compound; space group; case; functional; result
orthorhombic perovskite OsNaO3; -; -; r²SCAN with spin-orbit coupling; canting angle 1.87 °
MgCuSn; F-43m; temperature: 1200; PET-MAD; "mean linear thermal expansion from 300 K to 1200 K in dynamics under a universal potential 19.8 10⁻⁶/K; largest less least expansion among the cell's axes, from 300 K to 1200 K, in dynamics under a universal potential 0.0 10⁻⁶/K"